Calculated properties

formula; case; functional; remark; interstitial N energy relative to the most stable N site there [eV]
N diffusion along the coincidence interface of Ru(0001) with bcc Ta(110); 6:5 coincidence cell, rotation angle 19.5°, Ta strained by 0.2% and -1.8%; DFT-PBEsol; "the same calculation in r2SCAN missed its lab check; an idealized interface; the defect probably lies lower away from the interface; a lower state lies just beyond the searched zone"; 0.00